wurtzite Al0.75Sc0.25N with Y on 16.7% of the cation sites, stress-free, one quasi-random Al28Sc12Y8N48 cell, uniform polarization reversal through the layered hexagonal structure by PBEsol => spontaneous polarization (half the charge switched along c) 98.0 μC/cm²
pristine W(110), F atom (bonded to 2 W of the surface) of reacted SF6 (split into FS (on W) and 5 × F (on W)), 0.88 nm⁻² coverage by r2SCAN ΔSCF on r2SCAN+rVV10 geometries (remark: its lab check passed, but had no case like this; other products may be lower) => core-level F 1s binding energy (from the Fermi level, calibrated to one measured line) 684.45 eV
dissociative ionization of gas-phase SiHFCl₂ by electron impact to give SiHCl₂⁺ + F + 2e⁻ by ωB97M-V//ωB97X-D3(BJ) (remark: not checked against measurements) => thermochemical threshold energy at 0 K 14.35 eV
O vacancy near the interface of a Hf₀.₅Zr₀.₅O₂ and SiO₂ bilayer on Si(001), Hf₀.₅Zr₀.₅O₂ outermost, 4.7 Å into the amorphous Hf0.5Zr0.5O2 from interface 3, the second interface of SiO2 with Hf0.5Zr0.5O2, at a site bonded to 2 Hf + 1 Zr by HSE06 (remark: one site in one model) => net spin moment (charge state 0) 0.00 μB, shortest distance across the vacancy, Hf-Zr (charge state 0) 3.57 Å
copper in Fm3̄m, freestanding 3.04-nm-thick (100)-oriented thin film, 17-layer slab by r²SCAN (remark: not checked against measurements) => excess energy over the bulk crystal (0 K) 0.080 eV/atom, excess energy per nominal surface area (0 K) 1.71 J/m²
(C_Se–V_Se) pair, both in one Se plane, in free-standing trigonal-prismatic (2H) monolayer WSe₂ by HSE06 (remark: such values missed their lab check) => transition level above valence band (-1/-2) 2.13 eV, transition level below conduction band (-1/-2) -0.05 eV, transition level relative to the vacuum level (-1/-2) -3.35 eV
gas-phase dissociative ionization e⁻ + TaCl5(NHMe2) → TaCl5 + HNMe2⁺ + 2 e⁻ by B2GP-PLYP-D3(BJ)//ωB97X-D3(BJ) (remark: not checked against measurements) => thermochemical threshold energy at 0 K 9.61 eV
a free-standing (001) film of 4 cation layers cut from polar orthorhombic (Pca21) ZrO2, polar axis c, 1×2 cell, with 1 × (O²⁻ added on the positive face and O²⁻ taken off on the negative face) per 53 Å² cell by LDA on r2SCAN+rVV10 geometries (remark: not checked against measurements; it may have no barrier to the lower form; rough, as the bare film leaves this phase; only metastable) => energy change from the bare film (per pair of charges put on the faces, negative if favorable) 1.779 eV
amorphous Al2O3 with 7.2 OH per nm², reaction O-H* + MoO2Cl2 → O-MoO2Cl* + HCl at a full inhibitor layer of trichloro(propyl)silane (bound by Si(nPr)Cl3 + H* → SiC3H7Cl2* + HCl; 2.7 per nm²), less one molecule per cell,, 1.11 nm² cell, gas at 10 Pa by transition-state theory on ωB97M-V//r2SCAN+rVV10 (remark: not checked against measurements; one patch of a glass that a learned potential made; the slab has a lower form; with estimated vibrations) => Arrhenius activation energy of desorption of the gaseous product (400 °C) 0.47 eV, log10 of the rate constant of desorption of the gaseous product in s⁻¹ (400 °C) 12.6
Si₄₆N₃₂C₂₆H₂₈ model of a-SiCN:H at 21 at% H, one Kr atom, at the bottleneck of one simulation cell, in a ring of 9 Si, 4 C and 5 N atoms, centered 1.28 Å from the nearest atom of the unperturbed glass, shortest contact Kr–H 2.17 Å by r2SCAN+rVV10 (remark: not checked against measurements; the glass is a bond-switching model) => barrier to permeation (highest point of the easiest path through the glass, relative to the free gas) 3.47 eV, barrier to diffusion (highest point of the easiest path through the glass, relative to the lowest site) 3.13 eV, zero-point correction to the barrier to permeation 0.02 eV
Mo(110) with half a monolayer of O adsorbed at three-fold hollows in a (2×1) pattern, Hf atom (bonded to 4 N, and to 2 O of the surface) of intact adsorbed Hf(NMe2)4, 0.89 nm⁻² coverage by r2SCAN ΔSCF on r2SCAN+rVV10 geometries (remark: its lab check passed, but had no case like this; partly dissociated, with a bond stretched by over 18%; its calibration, in a metal, may not carry over; at best metastable, as a reacted form is lower; less sure for a transition metal in a compound) => core-level Hf 4f7/2 binding energy (from the Fermi level, calibrated to one measured line) 15.92 eV
the aqueous cleavage of the Ge-Sn bond of GeH3-SnH3 (a cluster model of GeSn) by water, 3 further explicit waters, in pure water, direct path with no adduct by PBE0-D3(BJ)/SMD//B3LYP-D4 (remark: this method missed its lab check) => Gibbs energy barrier at 25 °C (largest rise from the reactants or any minimum reached first) 135.4 kJ/mol, log10 of the Eyring rate per bond in s⁻¹ (25 °C, in pure water) -10.9
O-bound H⁺ at the 180° DW on (010) in o-ZrO₂ (Pca2_1), DW: locally Pbca (tetragonal pattern inverted, polar layers in register), charge: +1, defect position in nonpolar parent cell: (0.25, 0.75, 0.25), site: 3-fold O, DW area per defect: 54 Å² by r2SCAN on r2SCAN+rVV10 geometries (remark: not checked against measurements; uncorrected for its images' field, which can attract the wall) => binding energy to the wall (positive if they attract) 0.020 eV, size of its energy difference between the two domains 0.001 eV
Ta in Im-3m, O trapped at a vacancy, O next to 5 Ta, including the vacancy's formation, O taken from O2 gas by r²SCAN (remark: not checked against measurements) => solution energy (without zero-point energy) -1.97 eV, solution energy (with zero-point energy) -1.94 eV
the reaction Ta(N(CH3)2)2* → Ta(CH3NCH2)(N(CH3)2)* + H* on Al-terminated Al3Ta(110) by RPBE//rev-vdW-DF2 (remark: this method puts whole depositions too far uphill) => reaction energy (each species adsorbed separately) 0.04 eV
amorphous SiO₂ (OH/Si = 1/6, modeled as Si₃₆O₇₅H₆), one N2 molecule by rev-vdW-DF2 on r2SCAN+rVV10 geometries (remark: not checked against measurements; the glass is a bond-switching model; in some cells the top is approximate, as no saddle converged, or the barrier is only a lower bound for its path) => barrier to permeation (highest point of the easiest path through the glass, relative to the free gas, median over 5 cells) 0.79 eV, barrier to diffusion (highest point of the easiest path through the glass, relative to the lowest site, median over 5 cells) 0.99 eV
product complex of the gas-phase reaction Hf(CH3O)3Cp + C6H5OH → Hf(OC6H5)(CH3O)2Cp + CH3OH, singlet; second reactant: a molecular model of a phenolic hydroxyl; surface modeled: an oxidised carbon mask, or a resist by ωB97M-V//ωB97X-D3(BJ) (remark: not checked against measurements) => enthalpy at 298 K relative to the separated reactants -55.6 kJ/mol
Hg₂AsF₆ in C2/m, r2SCAN-relaxed structure, a < c < b by PBEsol + Boltzmann transport with a constant relaxation time (remark: the same calculation in r2SCAN missed its lab check on Hall coefficients for a constant mean free path; without dispersion, so weakly bound layers or chains may lie too far apart; so anisotropic that a polycrystal's value can lie far from the mean; numerically unsure, as it hardly conducts in one direction) => ordinary weak-field Hall coefficient at 295 K (negative if electron-like) (averaged over directions) 11.1 ×10⁻¹⁰ m³/C
an isolated pair of neutral W and Hg atoms, lowest electronic state found by scalar-relativistic r2SCAN => energy of the next electron configuration found above the lowest (1.2 Å apart) 0.56 eV, energy of the next electron configuration found above the lowest (1.3 Å apart) 0.62 eV, energy of the next electron configuration found above the lowest (1.4 Å apart) 0.43 eV, energy of the next electron configuration found above the lowest (1.5 Å apart) 0.05 eV, energy of the next electron configuration found above the lowest (1.6 Å apart) 0.17 eV, energy of the next electron configuration found above the lowest (1.8 Å apart) 0.07 eV
a-In–Ga–Zn–O with cation ratio In:Ga:Zn = 2:1:3, O atom (bonded to 1 In, 1 Ga and 2 Zn at 1.89 to 2.25 Å), defect-free, melt-quenched sample 1 by r2SCAN with semicore states (remark: such values missed their lab check; a learned potential made the glass) => quadrupole coupling C_Q of ¹⁷O 3.35 MHz
gas-phase dissociative electron attachment e⁻ + InMe2Br → InMeBr⁻ + CH3 by CCSD(T)//ωB97X-D3(BJ) (remark: not checked against measurements) => thermochemical threshold energy at 0 K 0.43 eV
gas-phase reaction ReCp(CO)2(NMe3) → ReCp(CO)(NMe3) + CO by CCSD(T)//PBE0-D3(BJ) (remark: not checked against measurements) => bond dissociation enthalpy at 298 K 256.8 kJ/mol
copper dialuminide in I4/mcm, Cl diffusing interstitially, in the direction of most rapid transport, [001] by PBEsol + harmonic transition-state theory on rescaled r2SCAN geometries and vibrations (remark: not checked against measurements; most of the impurity would be trapped at vacancies, so a measured diffusivity would be lower) => log10 of the diffusivity in m²/s (100 °C) -17.5, log10 of the diffusivity in m²/s (400 °C) -12.5, log10 of the diffusivity in m²/s (800 °C) -10.2, activation energy of diffusion (Arrhenius slope at 400 °C) 0.83 eV, log10 of the diffusion prefactor D0 in m²/s (400 °C) -6.3
CHF₃ on 1 ML H-capped 4H-SiC(0001) (one H atop each top Si), molecularly adsorbed at 1.02 per nm² by r2SCAN+rVV10 => deformation energy of the surface 0.00 eV, deformation energy of the adsorbate 0.00 eV, interaction energy of the deformed adsorbate and surface -0.14 eV, nonlocal dispersion term of the adsorption energy -0.11 eV, zero-point energy change on adsorption 0.01 eV, highest harmonic wavenumber of the adsorbate 3095 cm-1
tetragonal (P42/nmc) HfO2 with Y on 12.5% of the cation sites and F on 6.25% of the anion sites, stress-free, one quasi-random Hf28Y4O60F4 cell by LDA (remark: not checked against measurements; the tetragonal cell is distorted, and is tetragonal only on average) => shortest edge of the pseudocubic cell 5.051 Å, middle edge of the pseudocubic cell 5.053 Å, longest edge of the pseudocubic cell 5.150 Å
reaction Ni(Cp)* + H* → Ni* + CpH* on Ni(111) by r2SCAN+rVV10//rev-vdW-DF2 (remark: the same calculation in rev-vdW-DF2 missed its lab check; a lower path, on which other bonds change too, may exist; only an estimate, as no saddle converged) => activation barrier from the separately adsorbed reactants 1.51 eV
COOH* on Rh(111) by optB88-vdW//rev-vdW-DF2 (remark: the same calculation in rev-vdW-DF2 missed its lab check) => formation energy (against H2O(g), CH4(g) and H2(g)) 1.09 eV
single gas-phase pair of neutral C and As atoms, most stable electronic state found, E = 0 for the dissociated atoms by scalar-relativistic CCSD(T) (remark: not checked against measurements) => interaction energy (0.4 Å apart) 814.7 eV, interaction energy (0.45 Å apart) 578.4 eV, interaction energy (0.5 Å apart) 419.1 eV, interaction energy (0.6 Å apart) 234.2 eV, interaction energy (0.7 Å apart) 140.0 eV, interaction energy (0.8 Å apart) 86.61 eV
gas-phase reaction [VF4]2 → 2 VF4 by ωB97M-V//PBE0-D3(BJ) (remark: not checked against measurements; a ground state's spin is unsure) => dissociation enthalpy at 298 K 45.7 kJ/mol, Gibbs energy of reaction at 298 K and 1 bar -10 kJ/mol, Gibbs energy of reaction at 500 K and 1 bar -49 kJ/mol, Gibbs energy of reaction at 700 K and 1 bar -85 kJ/mol
a-In–Ga–Zn–O with cation ratio In:Ga:Zn = 5:1:6, Zn atom (neighbours O at 1.96, 1.99 and 2.01 Å; H at 1.75 Å; nearest metal Zn at 3.23 Å; 1.75 Å from the defect) at an O vacancy holding one H (charge +1; as H on metal; the missing O was bonded to 1 In, 1 Ga and 2 Zn; nearest metals Zn at 1.9 Å, In at 2.0 Å, Ga at 2.9 Å, Zn at 3.5 Å and Zn at 3.6 Å) by r²SCAN (remark: not checked against measurements; a learned potential made the glass; includes a lasting rearrangement of the glass; without the cell's charged background, about 0.2 eV higher per unit of positive charge; with the core hole its sign may differ) => initial-state Zn 1s binding-energy shift (relative to its element's mean in the defect-free film) 0.43 eV, initial-state Zn 1s binding-energy shift (relative to the same atom without the defect) 0.39 eV
initially uncovered monoclinic-phase HfO₂ (1̄11) facet following adsorption of 3.1 HF per square nanometre, surface unit cell of 1.31 nm² by r2SCAN+rVV10 (remark: a rebuilt layer, which a real surface needn't reach) => highest occupied level of the slab (relative to vacuum) -7.22 eV, lowest unoccupied level of the slab (relative to vacuum) -2.76 eV
an isolated pair of neutral Mn and Ru atoms, lowest electronic state found, relative to the separate atoms by scalar-relativistic PBE0 (remark: not checked against measurements) => interaction energy (2 Å apart) -0.771 eV